BEEF-vdW gives TiTa3N6 (space group C2) (compare: mixture) a BEEF-vdW formation energy of -1.058 eV atom⁻¹, a Bayesian error estimate for the energy of formation (BEEF-vdW) of 0.220 eV atom⁻¹, an ensemble spread of the energy of decomposition into competing phases of 15 meV/atom and an ensemble probability of stability against decomposition into its competing phases of 0.00 %.
BEEF-vdW gives orthorhombic ZnAl2SiN4 (space group Pmn21, no. 31) (compare: mixture) a BEEF-vdW formation energy of -1.062 eV atom⁻¹, a Bayesian error estimate for the energy of formation (BEEF-vdW) of 0.241 eV atom⁻¹, an ensemble spread of the energy of decomposition into competing phases of 2 meV/atom and an ensemble probability of stability against decomposition into its competing phases of 100 %.
BEEF-vdW predicts that triclinic CuRuO3 (space group P-1, no. 2) (compare: mixture) has a BEEF-vdW formation energy of -0.775 eV atom⁻¹, a Bayesian error estimate for the energy of formation (BEEF-vdW) of 0.228 eV atom⁻¹, an ensemble spread of the energy of decomposition into competing phases of 32 meV/atom and an ensemble probability of stability against decomposition into its competing phases of 7 %.
BEEF-vdW predicts that tetragonal ZnTa2N4 (space group I-42d, no. 122) (compare: mixture) has a BEEF-vdW formation energy of -0.740 eV atom⁻¹, a Bayesian error estimate for the energy of formation (BEEF-vdW) of 0.199 eV atom⁻¹, an ensemble spread of the energy of decomposition into competing phases of 20 meV/atom and an ensemble probability of stability against decomposition into its competing phases of 13 %.
BEEF-vdW predicts that trigonal TaMo2C2 (space group P-3m1, no. 164) (compare: mixture) has a BEEF-vdW formation energy of -0.295 eV atom⁻¹, a Bayesian error estimate for the energy of formation (BEEF-vdW) of 0.155 eV atom⁻¹, an ensemble spread of the energy of decomposition into competing phases of 6 meV/atom and an ensemble probability of stability against decomposition into its competing phases of 39 %.
BEEF-vdW predicts that Sc5C2 (space group C2/m) (compare: mixture) has a BEEF-vdW formation energy of -0.387 eV atom⁻¹, a Bayesian error estimate for the energy of formation (BEEF-vdW) of 0.131 eV atom⁻¹, an ensemble spread of the energy of decomposition into competing phases of 10 meV/atom and an ensemble probability of stability against decomposition into its competing phases of 18 %.
BEEF-vdW gives tetragonal LaW2N3 (space group P4/mmm, no. 123) (compare: mixture) a BEEF-vdW formation energy of -0.803 eV atom⁻¹, a Bayesian error estimate for the energy of formation (BEEF-vdW) of 0.194 eV atom⁻¹, an ensemble spread of the energy of decomposition into competing phases of 50 meV/atom and an ensemble probability of stability against decomposition into its competing phases of 38 %.
BEEF-vdW predicts that hexagonal Mo3C2H (space group P63/mmc, no. 194) (compare: mixture) has a BEEF-vdW formation energy of -0.045 eV atom⁻¹, a Bayesian error estimate for the energy of formation (BEEF-vdW) of 0.117 eV atom⁻¹, an ensemble spread of the energy of decomposition into competing phases of 29 meV/atom and an ensemble probability of stability against decomposition into its competing phases of 0.00 %.
BEEF-vdW predicts that tetragonal VNi6Al (space group P4/mmm, no. 123) (compare: mixture) has a BEEF-vdW formation energy of -0.354 eV atom⁻¹, a Bayesian error estimate for the energy of formation (BEEF-vdW) of 0.030 eV atom⁻¹, an ensemble spread of the energy of decomposition into competing phases of 1 meV/atom and an ensemble probability of stability against decomposition into its competing phases of 100 %.
BEEF-vdW predicts that triclinic Li3Te2 (space group P-1, no. 2) (compare: mixture) has a BEEF-vdW formation energy of -0.888 eV atom⁻¹, a Bayesian error estimate for the energy of formation (BEEF-vdW) of 0.095 eV atom⁻¹, an ensemble spread of the energy of decomposition into competing phases of 5 meV/atom and an ensemble probability of stability against decomposition into its competing phases of 0.00 %.
BEEF-vdW predicts that LaAl3Te6 (space group C2/c) (compare: mixture) has a BEEF-vdW formation energy of -0.728 eV atom⁻¹, a Bayesian error estimate for the energy of formation (BEEF-vdW) of 0.113 eV atom⁻¹, an ensemble spread of the energy of decomposition into competing phases of 14 meV/atom and an ensemble probability of stability against decomposition into its competing phases of 14 %.
BEEF-vdW predicts that rhombohedral HfZr3C2 (space group R-3m, no. 166) (compare: mixture) has a BEEF-vdW formation energy of -0.640 eV atom⁻¹, a Bayesian error estimate for the energy of formation (BEEF-vdW) of 0.145 eV atom⁻¹, an ensemble spread of the energy of decomposition into competing phases of 5 meV/atom and an ensemble probability of stability against decomposition into its competing phases of 23 %.
BEEF-vdW predicts that monoclinic Nb6Si (space group C2/m, no. 12) (compare: mixture) has a BEEF-vdW formation energy of -0.253 eV atom⁻¹, a Bayesian error estimate for the energy of formation (BEEF-vdW) of 0.064 eV atom⁻¹, an ensemble spread of the energy of decomposition into competing phases of 7 meV/atom and an ensemble probability of stability against decomposition into its competing phases of 11 %.
BEEF-vdW gives monoclinic BaLa5Ir3 (space group P21/m, no. 11) (compare: mixture) a BEEF-vdW formation energy of -0.563 eV atom⁻¹, a Bayesian error estimate for the energy of formation (BEEF-vdW) of 0.205 eV atom⁻¹, an ensemble spread of the energy of decomposition into competing phases of 51 meV/atom and an ensemble probability of stability against decomposition into its competing phases of 22 %.
BEEF-vdW gives Sc2B (space group P63/mmc) (compare: mixture) a BEEF-vdW formation energy of -0.403 eV atom⁻¹, a Bayesian error estimate for the energy of formation (BEEF-vdW) of 0.045 eV atom⁻¹, an ensemble spread of the energy of decomposition into competing phases of 6 meV/atom and an ensemble probability of stability against decomposition into its competing phases of 0.00 %.
BEEF-vdW gives orthorhombic Hf3MoAs6 (space group Pmc21, no. 26) (compare: mixture) a BEEF-vdW formation energy of -0.577 eV atom⁻¹, a Bayesian error estimate for the energy of formation (BEEF-vdW) of 0.146 eV atom⁻¹, an ensemble spread of the energy of decomposition into competing phases of 11 meV/atom and an ensemble probability of stability against decomposition into its competing phases of 0.00 %.